Computed values

## amorphous indium gallium zinc oxide with an atomic ratio of In:Ga:Zn = 1:3:2, Ga atom (bonded to 5 O; to 4 O without the defect; 2.24 Å from the defect) at an O vacancy holding one H (charge +1; as H on metal; the missing O was bonded to 3 Ga; nearest metals Ga at 1.7 Å, Ga at 2.0 Å, Ga at 2.2 Å, Ga at 3.5 Å and Ga at 3.5 Å)
HSE06 on r²SCAN geometries results
remark: such values missed their lab check; a learned potential made the glass
nuclear quadrupole coupling constant C_Q of ⁷¹Ga: -23.7 MHz

## gas-phase reaction Y(NMe2)3 → Y(NMe2)2 + NMe2
a collision-limit estimate on CCSD(T)//PBE0-D3(BJ) results
remark: not checked against measurements
log10 k_∞ (s⁻¹), upper bound, 200 °C: -18.8
log10 k_∞ (s⁻¹), upper bound, 300 °C: -12.1
log10 k_∞ (s⁻¹), upper bound, 400 °C: -7.4

## aqueous F⁻ etch step on SiN_x (cage cluster Si4(NH)6, Si-N bond broken at corner Si(NH2)-NH, other corners H-passivated), 3 extra explicit H2O, [etchant] = 1 M, associative pathway
LC-ωPBE-D3(BJ)/SMD//B3LYP-D4 results
remark: this method missed its lab check
G(product complex) − G(separated reactants) at 25 °C: -12.6 kJ/mol

## titanium(III) nitride (space group Fm-3m), Zn diffusing by the vacancy mechanism, substitutional on the N site, paired with V_N
optB86b-vdW on r²SCAN geometries results
remark: not checked against measurements
E_b(solute–vacancy), with E_b > 0 for attraction: -0.01 eV

## CH3_ad on the molybdenum (110) facet already bearing Cp ligands at a surface density of 2.3 nm⁻², slab cell with a surface area of 1.75 nm²
rev-vdW-DF2 results
remark: this method missed its lab check on clean surfaces; the clean surface's cell may differ in width
adsorption energy difference from the bare surface (positive if weaker): 0.04 eV

## Ti + In system (two neutral atoms in free space), lowest-energy electronic solution found, vs. two non-interacting atoms
scalar-relativistic LDA results
remark: not checked against measurements
two-body interaction energy at 0.6 Å separation: 1017.7 eV
two-body interaction energy at 0.7 Å separation: 580.0 eV
two-body interaction energy at 0.8 Å separation: 349.7 eV
two-body interaction energy at 0.9 Å separation: 221.9 eV
two-body interaction energy at 1 Å separation: 145.6 eV
two-body interaction energy at 1.1 Å separation: 97.07 eV

## low-density amorphous InGaZnO4 (5.53 g/cm³), O atom (bonded to 2 Ga and 1 Zn; 3.76 Å from the defect) at an O vacancy (charge 0; the missing O was bonded to 1 Ga and 3 Zn; nearest metals Zn at 1.7 Å, Ga at 1.8 Å, Zn at 2.2 Å, Zn at 3.3 Å and Zn at 3.5 Å)
DFT (r2SCAN) results
remark: not checked against measurements; a learned potential made the glass; with the core hole its sign may differ
O 1s XPS binding energy shift (initial-state approximation) referenced to the mean of all O sites in the defect-free film: 0.26 eV
initial-state ΔBE(O 1s) vs. the same atom without the defect: -0.05 eV

## amorphous indium gallium zinc oxide with an atomic ratio of In:Ga:Zn = 1:1:2, In atom (bonded to 5 O; 3.16 Å from the defect) at an O vacancy (charge 0; the missing O was bonded to 2 In and 2 Zn; nearest metals Zn at 1.7 Å, In at 2.0 Å, In at 2.1 Å, Zn at 2.4 Å and In at 3.2 Å)
DFT (r2SCAN) results
remark: not checked against measurements; a learned potential made the glass; with the core hole its sign may differ
In 1s XPS binding energy shift (initial-state approximation) referenced to the mean of all In sites in the defect-free film: -0.04 eV
initial-state ΔBE(In 1s) vs. the same atom without the defect: -0.02 eV

## Cl2 adsorbed on a bare NiAl(110) slab, coverage 1.08 per nm², reacted: split into 2 × Cl (on Al and Ni), 1 Cl-Cl bond opened
RPBE results
remark: the same calculation in r2SCAN+rVV10 missed its lab check
reactive adsorption energy from the gas (negative if exothermic): -3.22 eV

## AlHI adsorbate on the aluminum-terminated (001) face of θ-CuAl2
rev-vdW-DF2 results
net atoms-in-molecules (AIM) charge of the adsorbate: -0.64 e
ΔΦ_ads at an area of 1.46 nm² per adsorbate: 0.20 eV
top harmonic vibrational frequency of the adsorbed species: 1201 cm⁻¹

## reaction Ru(C6H6)(chd)* → Ru(cyclo[CH2CHCHCHCHCH])(C6H6)* + H* on Ru(0001) precovered with 10.1 H per nm², 1.59 nm² cell, chd: 1,3-cyclohexadiene
harmonic transition-state theory on optB88-vdW//rev-vdW-DF2 results
remark: the same calculation in rev-vdW-DF2 missed its lab check on clean surfaces' barriers; the search may have missed a lower arrangement of the layer; any barrier to entering the layer is left out; may be too fast, as any rise to the separated fragments isn't counted
common logarithm of the reaction probability per surface collision from the gas phase at 300 °C, layer blocking not included: -1.3

## reaction of WCl5 with SiH2Cl2 to form W(SiHCl2)Cl4 and HCl in the gas phase
CCSD(T)//ωB97X-D3(BJ) results
remark: not checked against measurements; strong spin-orbit coupling is left out
298 K reaction enthalpy: 64.0 kJ/mol

## H-transfer step from adsorbed Si2H6 to the W(110) surface, Si2H6* → SiH3SiH2* + H*
r²SCAN+rVV10//rev-vdW-DF2 results
remark: the same calculation in rev-vdW-DF2 missed its lab check; an adsorbate has partly split; it probably has a faster way to split; further bonds break past the saddle
forward barrier E_a,fwd, referenced to the adsorbed reactant: 0.03 eV

## first transition state in the aqueous cleavage of the B-O bond of B(OH)2-OSi(OH)3 (a cluster model of borosilicate glass) by water, 3 further explicit waters, in pure water, associative path; at this point: B-O forms
B3LYP-D4/C-PCM results
length of the B–O bond to the leaving group: 1.395 angstrom
imaginary frequency (absolute value): 230 cm⁻¹
r(B–O, forming): 2.007 angstrom
∠(incoming group···central atom–leaving group): 101 degrees

## amorphous indium gallium zinc oxide with an atomic ratio of In:Ga:Zn = 4:2:3, In atom (bonded to 5 O; to 4 O without the defect; 2.92 Å from the defect) at interstitial H (charge -1; as a hydroxyl; nearest metals Zn at 2.5 Å, Zn at 2.5 Å, In at 2.6 Å, In at 2.9 Å and In at 3.0 Å)
DFT (r2SCAN) results
remark: not checked against measurements; a learned potential made the glass; it may ionize in a larger cell; metals trap two of the electrons, and in HSE06 such forms are almost never as stable as charge +1; without the cell's charged background, about 0.2 eV higher per unit of positive charge; with the core hole its sign may differ
In 1s XPS binding energy shift (initial-state approximation) referenced to the mean of all In sites in the defect-free film: -0.52 eV
initial-state ΔBE(In 1s) vs. the same atom without the defect: -0.55 eV

## a free-standing (100) film of 6 cation layers cut from body-centred tetragonal (P42/mnm) AlN, indexed on a 5.3 × 5.3 × 3.1 Å cell, bare
one-shot HSE06 on r²SCAN+rVV10 orbitals and geometries results
remark: not checked against measurements; the k-mesh can miss a band edge
E_vac − E_VBM averaged over both surfaces: 6.42 eV
E_vac − E_CBM averaged over both faces: 1.99 eV
calculated bandgap energy (counting any surface states): 4.43 eV

## the reactant complex of the gas-phase ligand exchange MoI4 + Al(CH3)3 → Mo(CH3)I3 + Al(CH3)2I, triplet
ωB97X-D3(BJ) results
Mo–I distance (bond broken in the reaction): 2.56 angstrom
Mayer bond order of the reaction's scissile Mo–I bond: 1.12
Al–C distance (bond broken in the reaction): 1.97 angstrom
Mayer bond order of the reaction's scissile Al–C bond: 1.04
Mo-C internuclear distance for the bond formed in going from reactants to products: 3.76 angstrom
Mo-C MBO (bond formed on reaction): 0.03

## CHCHCHCC(ads) → CHCHCH(ads) + C2(ads) on CoSi2(111) (Si termination, Si precoverage 16.1 nm⁻²), slab cell with a surface area of 1.12 nm²
harmonic transition-state theory on rev-vdW-DF2 results
remark: this method missed its lab check on clean surfaces' barriers; the surface itself rearranges; the products may have a lower form, or attract
log10 of the reverse reaction rate per site in s⁻¹ at unit coverages and 300 °C: 11.0

## a-InZnO (In:Zn = 1:3), Zn atom (bonded to 3 O and 1 H; to 4 O without the defect; 1.76 Å from the defect) at interstitial H (charge -1; as H on metal; nearest metals Zn at 1.7 Å, Zn at 1.8 Å, In at 2.7 Å, Zn at 2.7 Å and Zn at 2.9 Å)
DFT (r2SCAN) results
remark: not checked against measurements; a learned potential made the glass; usually not the lowest form at this charge; without the cell's charged background, about 0.2 eV higher per unit of positive charge; with the core hole its sign may differ
Zn 1s XPS binding energy shift (initial-state approximation) referenced to the mean of all Zn sites in the defect-free film: 0.70 eV
initial-state ΔBE(Zn 1s) vs. the same atom without the defect: 0.39 eV

## Co(0001) (clean surface), MoO2Cl2 adsorbed on a full inhibitor layer of ethanol (bound by EtOH → C2H5O* + ½ H2; 5.4 per nm²), surface cell area 1.47 nm², p = 10 Pa
transition-state theory on rev-vdW-DF2//r²SCAN+rVV10 results
remark: not checked against measurements; it binds more strongly between the inhibitors; rates may be too high at low temperature; the adsorbed precursor is ionized, so this holds only at about one per cell; with estimated vibrations
log10 of the equilibrium fractional coverage by the intact molecule at 400 °C, ignoring reactions: -8.2

## hydroxylated (-111) surface of monoclinic HfO2 with 2.3 terminal and 2.3 bridging OH groups per nm², C atom (bonded to H, O and C) of intact adsorbed benzaldehyde, adsorbed at an areal density of 0.76/nm²
HSE06 ΔSCF on r²SCAN+rVV10 geometries results
remark: not checked against measurements; less sure, as electrons probably drifted into a level that the hole pulls down
core-level C 1s binding-energy shift (relative to C bonded to H, O and C in gaseous benzaldehyde): 0.14 eV

## non-crystalline TiO2, one Ar atom
r²SCAN+rVV10 results
remark: not checked against measurements; a learned potential made the glass; in some cells the gas only turns or shifts at the saddle, or the barrier is only a lower bound for its path, or a lower path may be missing, or what the saddle joins is unconfirmed, or the top is approximate, as no saddle converged
median permeation activation energy E_P (5 cells, maximum along the most favorable pathway through the glass, measured from the free gas): 4.00 eV
gas permeation activation barrier with zero-point vibrational energy (free gas to the highest point on the easiest path through the amorphous matrix, median for 5 cells): 4.03 eV
overall diffusion barrier along the optimal minimum-energy path (MEP) through the glass, referenced to the lowest-energy site (5-cell median): 3.24 eV
E_diff incl. ZPE (top of easiest path through the glass vs. lowest site, median of 5 cells): 3.25 eV

## the hcp Ru(0001) / 6 atomic planes of O-terminated rutile RuO2(100) / hcp Ru(0001) junction, listed from the bottom up, matched at 12:5:12 surface cells, strained by up to 3%, close-packed rows parallel
DFT (r2SCAN) results
remark: this method missed its lab check; an idealized interface; a layer is distorted or partly rebuilt
interface work of adhesion, RuO2/top Ru: 2.44 J/m²

## the gas-phase ligand exchange WF6 + AlH3 → WHF5 + AlH2F
PW6B95-D3(BJ)//ωB97X-D3(BJ) results
remark: not checked against measurements
H(TS) − ΣH(isolated starting reactants) at 298 K for step 2 of 2 on the singlet path: -63.6 kJ/mol

## gaseous Sb(iPr)Cl2⁻, doublet, anion of: dichloro(isopropyl)antimony
ωB97X-D3(BJ) results
Sb–C distance (center to ligand): 2.173 angstrom
min. Sb-Cl distance (centre to ligand): 2.612 angstrom
maximum Sb–Cl distance (central atom to ligand): 2.619 angstrom
C-Sb-Cl bond angle: 87 degrees
Cl–Sb–Cl valence angle: 173 degrees

## hydroxylated α-Al2O3(0001) surface with 15.3 bridging OH groups per nm², band of the antisymmetric deformation of CH3 bonded to O (6 modes per cell) at the reacting site after the step O-H* + Hf(OMe)4 → O-Hf(OMe)3* + MeOH, 1.4 nm² per periodic cell
rev-vdW-DF2 results
remark: not checked against measurements; the product may have lower forms
surface-normal component of the infrared intensity per cell: 5.2 km/mol

## In/Ta co-substituted Pca2₁ HfO2 (In on 3.12% of cation sites, Ta on 3.12% of cation sites), zero external stress, random alloy modelled by one Hf30InTaO64 SQS
hybrid DFT (HSE06) results
remark: not checked against measurements
calculated bandgap energy (counting any defect levels): 5.42 eV

## oxygen vacancy after addition of 2 F in the near-interface region of Al2O3 (amorphous) on In2O3(001) (bixbyite), 5.2 Å from interface 1 on the amorphous Al2O3 side
hybrid DFT (HSE06) results
remark: one site in one model; a nearby site is lower; a lower state of another sort isn't counted; a lower structure may be missing; not checked against measurements
ΔE_pass (vs. molecular F2, E_F at bixbyite In2O3 midgap, negative if exothermic): -6.30 eV
passivation reaction energy (negative if exothermic) from 2 HF, releasing H2 (Fermi level at mid-gap of bixbyite In2O3): -0.49 eV

## surface reaction CH3CH2CH3_ads → CH3CH2CH2_ads + H_ads on RhAl(110), Al/Rh termination
harmonic transition-state theory on r²SCAN+rVV10//rev-vdW-DF2 results
remark: the same calculation in rev-vdW-DF2 missed its lab check on barriers
lg(k_fwd/s⁻¹) at 200 °C: 4.7
lg(k_fwd/s⁻¹) at 300 °C: 6.0
lg(k_fwd/s⁻¹) at 400 °C: 6.9
log10 of the reverse reaction rate per site in s⁻¹ at unit coverages and 300 °C: 8.0
log10 of the reaction probability per gas-surface collision at 300 °C: -5.5

## scandium trialuminide (space group Pm-3m), free-standing (110) slab, 0.72 nm thick,, 5 atomic layers, symmetric Al termination
PBEsol on rescaled r²SCAN geometries results
density of states at the Fermi level: 0.681 states/(eV atom)

## bare TiN(100) versus amorphous Si3N4 with 4.3 NH2 and 4.3 NH per nm², initial uptake of tricarbonyl(trimethylenemethane)ruthenium after the inhibitor pyrrole (100 Pa; a layer with a one-molecule gap in each cell wherever it stays), precursor at 10 Pa
transition-state theory on optB88-vdW//r²SCAN+rVV10 (no better than guessing on published processes) results
remark: r2SCAN+rVV10 missed its lab check on sticking probabilities; first steps on ideal surfaces, not a film's selectivity; one patch of a glass that a learned potential made; the limits are for a further step that takes 1 s or no time; the slab has a lower form; this approach missed its lab check on selectivity; uptake on Si3N4 is rough; uptake on TiN(100) is rough
lower limit of the base-10 logarithm of the rate of uptake on TiN(100) relative to that on Si3N4 at 150 °C: -3.6
lower limit of the base-10 logarithm of the rate of uptake on TiN(100) relative to that on Si3N4 at 250 °C: -2.9
lower limit of the base-10 logarithm of the rate of uptake on TiN(100) relative to that on Si3N4 at 350 °C: -2.4
log10 of the TiN(100)/Si3N4 uptake rate ratio, upper limit, at 150 °C: 11.8
log10 of the TiN(100)/Si3N4 uptake rate ratio, upper limit, at 250 °C: 7.3
log10 of the TiN(100)/Si3N4 uptake rate ratio, upper limit, at 350 °C: 6.2

## A-lanthanum(III) oxide, migration of the N_O–Vac_O pair, path: the lowest for long-range travel within one plane, charge -1
DFT (r2SCAN) results
remark: a rival form or path lies close; not checked against measurements
ΔP_min, lowest principal value of the transition-state elastic dipole tensor less the orientational average of the ground-state one (P > 0 for expansion): 0.4 eV
ΔP_2 (ΔP_1 ≤ ΔP_2 ≤ ΔP_3), principal values of the saddle-point elastic dipole minus the orientation-averaged ground-state dipole, positive = expansive: 1.7 eV
max. principal value of the migration dipole tensor, transition state minus orientational average of the ground state (> 0 for expansion): 3.8 eV